Task: estimate the RPBE on rescaled r2SCAN geometries result for B at an interstitial site in cubic Mo3Al in Pm-3n (in equilibrium with B2H6 and H2 at 1 bar each, compound phases excluded) (remark: not checked against measurements).
Answer: common logarithm of the equilibrium B-to-host atom ratio in solid solution at 100 °C -24.8, common logarithm of the equilibrium B-to-host atom ratio in solid solution at 400 °C -11.2 and common logarithm of the equilibrium B-to-host atom ratio in solid solution at 800 °C -4.8

Q: What does PBEsol on rescaled r2SCAN geometries give for the B–vacancy complex in cubic Ta in Im-3m (equilibrated vacancies, P_B2H6 = P_H2 = 1 bar, provided no compound phase forms) (remark: not checked against measurements; beyond the dilute limit, so only a formal value)?
A: The common logarithm of the equilibrium B-to-host atom ratio in solid solution at 800 °C is -1.1.